Calculated properties

Ga1 N1 (space group P63mc), periodically ordered alloy containing 1 Si_N per 8 N lattice sites, wurtzite structure, neutral Ga8N7Si cell of symmetry P3m1 / r2SCAN (remark: good to about 1 Å³) / volume change per Si atom relative to the pure host: 17.9 Å^3